compound	case	theory	remark	standard Gibbs energy change at 25 °C [kJ/mol]
the aqueous conversion of [Cd(CH2N5)(OH)(H2O)4] (distorted octahedral, singlet, ligand bound by 1 ring N) to [Cd(CH2N5)(OH)(H2O)3] (trigonal bipyramidal, singlet, ligand bound by 1 ring N)	balanced by liquid water; ligand, in any protonation state: 5-aminotetrazolate	PBE0-D3(BJ)/SMD//B3LYP-D4 with no outer waters	not checked against measurements	-3.6